Calculated properties

We ran r²SCAN+rVV10 on the β-Si3N4(0001) surface bearing 6.0 NH2 and 6.0 NH per nm², with adsorbed H2 (molecular adsorption, coverage 0.67 nm⁻²) (remark: not checked against measurements) and found that its adsorption energy (negative if bound) is -0.06 eV.